First-principles data

RPBE//r²SCAN+rVV10 predicts that the reaction N-Zr(C5H5)(NMe2)2* + N2H4 → N-Zr(C5H5)(NMe2)(NHNH2)* + HNMe2 (co-reactant's ligand exchange; following N-H* + ZrCp(NMe2)3 → N-Zr(C5H5)(NMe2)2* + HNMe2; the grafted Zr is bonded to one NH of the surface) on β-Si3N4(0001) with 6.0 NH2 and 6.0 NH per nm² (1.50 nm² cell) (remark: r2SCAN+rVV10 missed its lab check on barriers) has an energy barrier relative to the adsorbed reactants of 1.04 eV, a barrier height measured from the separated reactants of 1.10 eV, a reverse barrier from the adsorbed products of 0.49 eV and an overall E_a (max. rise from any state to a later state, incl. desorption) of 1.10 eV. r²SCAN+rVV10 gives the reaction Ta-O-H* + TiCl4 → Ta-O-TiCl3* + HCl (next cycle's ligand exchange; following O-H* + TaCl5 → O-TaCl4* + HCl and then O-TaCl4* + H2O → O-TaCl3(OH)* + HCl and then O-TaCl3(OH)* + H2O → O-TaCl2(OH)2* + HCl and then O-TaCl2(OH)2* + H2O → O-TaCl(OH)3* + HCl and then O-TaCl(OH)3* + H2O → O-Ta(OH)4* + HCl; the grafted Ta is bonded to one O and one OH of the surface) on α-cristobalite SiO2(101) with 4.9 single silanols per nm² (1.63 nm² cell) (remark: this method missed its lab check on barriers) an energy barrier relative to the adsorbed reactants of 0.91 eV, a barrier height measured from the separated reactants of -0.53 eV and a reverse barrier from the adsorbed products of 0.24 eV. HSE06-D3(BJ)//r²SCAN+rVV10 predicts that the etch step (*Ge)2GeF2 + Cl2(g) → (*Ge)GeClF2 + *GeCl (Cl2 breaking the Ge-Ge back bond; once the site has reacted with 1 F2) on (111) surface of germanium with one F atop every top-layer Ge atom (cell area 1.25 nm²) (remark: r2SCAN+rVV10 missed its lab check on barriers; a lower path may exist; an adsorbed atom starts beneath the surface) has an activation barrier relative to the adsorbed state of 0.98 eV, an E_TS − E_separated reactants of 0.76 eV and an overall activation energy, taken as the largest climb from any state to a later one of 0.98 eV. r²SCAN+rVV10 predicts that the reaction Si-H* + Ta(NMe2)5 → Si-NMe2* + TaH(NMe2)4 (ligand's swap with surface hydrogen) on 2×1-reconstructed Si(100) surface with each dimer atom capped by a single hydrogen atom (simulation cell of area 1.18 nm²) (remark: not checked against measurements) has an energy barrier relative to the adsorbed reactants of 1.27 eV, a barrier height measured from the separated reactants of 0.47 eV, a reverse barrier from the adsorbed products of 0.31 eV and an overall E_a (max. rise from any state to a later state, incl. desorption) of 1.27 eV. rev-vdW-DF2 on r²SCAN+rVV10 geometries gives the reaction Mg-O + NH3 → Mg-NH2 + H-O of one molecule with one Mg-O bond in vitreous MgSiO3 (site: one bond selected for low TS energy, length: 1.91 Å, attacked Mg neighbours: 5 O, leaving O neighbours: 1 Si + 2 Mg, angles to the bond at O: 88°, 170°) (remark: barely checked against measurements; a learned potential made the glass; other bonds change too; probably about 0.2 eV too low, to judge by coupled cluster on molecules; the search is unsure in glasses with a metal; includes the molecule's move from another atom, where it may react more easily; the attacked bond doesn't fully break) a barrier height from the molecule's lowest-energy configuration adjacent to the bond of 1.16 eV. PBE0-D3(BJ) on r²SCAN+rVV10 geometries predicts that the reaction W-O + HBr → W-Br + H-O of one molecule with one W-O bond in vitreous WO3 (at the bond with the lowest TS energy found) (remark: barely checked against measurements; a learned potential made the glass; its cells are open ones, with large voids; probably about 0.2 eV too low, to judge by coupled cluster on molecules; the search is unsure in glasses with a metal; the molecule may have easier ways to react; the attacked bond doesn't fully break) has a barrier height from the molecule's lowest-energy configuration adjacent to the bond of 0.39 eV. r²SCAN+rVV10 predicts that the reaction Sn-O + CH3OH → Sn-OCH3 + H-O of one molecule with one Sn-O bond in amorphous SnO2 (at one 1.92 Å bond picked for a low transition state, with the attacked Sn bonded to 6 O, and the leaving O to 2 Sn at an angle of 140° to the bond) (remark: barely checked against measurements; a learned potential made the glass; other bonds change too; probably about 0.2 eV too low, to judge by coupled cluster on molecules; the search is unsure in glasses with a metal; includes the molecule's move from another atom, where it may react more easily; the attacked bond doesn't fully break) has a barrier height from the molecule's lowest-energy configuration adjacent to the bond of 0.64 eV. rev-vdW-DF2 on r²SCAN+rVV10 geometries predicts that the reaction Hf-O + CH3OH → Hf-OCH3 + H-O of one molecule with one Hf-O bond in amorphous HfSiO4 (at one 2.19 Å bond picked as typical, with the attacked Hf bonded to 7 O, and the leaving O to 1 Si and 2 Hf at angles of 87° and 136° to the bond) (remark: barely checked against measurements; a learned potential made the glass; other bonds change too; probably about 0.2 eV too low, to judge by coupled cluster on molecules; the search is unsure in glasses with a metal; includes the molecule's move from another atom, where it may react more easily; the attacked bond doesn't fully break) has a barrier height from the molecule's lowest-energy configuration adjacent to the bond of 2.87 eV.